First-principles data

crystal, system, functional, remark, result
amorphous InGaZnO4 (cooled at 3 K/ps), "O atom (bonded to 1 In and 2 Ga; to 2 Ga and 1 Zn without the defect; 1.94 Å from the defect) at an O vacancy (charge +2; the missing O was bonded to 2 Ga and 2 Zn; nearest metals Ga at 2.1 Å, Zn at 2.2 Å, Zn at 2.3 Å, Ga at 2.3 Å and In at 3.4 Å)", HSE06 on r²SCAN geometries, "such values missed their lab check; a learned potential made the glass; the sign means little, as η is near 1", C_Q(¹⁷O) 4.15 MHz
cluster of 2 rhodium atoms on an octahedrally coordinated (1T) HfS2 monolayer, "most stable structure found, including reactions with the surface", rev-vdW-DF2, "the same calculation in r2SCAN+rVV10 missed its lab check; it reacts with the surface, and a lower structure may well be missing", Eb/n relative to isolated adatoms (positive = attractive) 0.62 eV; energy per atom relative to the bulk metal 0.83 eV; Eb = (E_slab + n E_atom − E_cluster/slab)/n 5.28 eV